First-principles data

compound & symmetry & theory & remark & result \\
\hline
FeSeS & P2$_{1}$3, No. 198 & DFT (r2SCAN) & without LO-TO splitting & highest phonon wavenumber at q = 0 (without LO–TO splitting) 388 cm^-1 \\
scheelite LuVO$_{4}$ & - & r²SCAN+rVV10 & - & ΔH$_{f}$ -3.29 eV/atom \\
Ba$_{2}$ZrPoO$_{6}$ & R$\bar{3}$, No. 148 & DFT (r2SCAN) & - & conduction-band density of states effective mass 1.34 m₀; minimum directional electron effective mass 0.49 m₀; heaviest principal electron mass 0.59 m₀; vertical energy gap from the conduction band edge to the next band up 0.37 eV; m*$_{DOS}$,h 0.71 m₀; hole effective mass in the lightest direction 0.45 m₀ \\
Ba2Ag2Pb & Immm & DFT (r2SCAN) & - & density ρ 7.24 g/cc; decomposition energy (negative if stable) 34 meV per atom; cohesive energy E$_{c}$ 2.98 eV/atom; density of states at the Fermi level 0.20 per eV per atom \\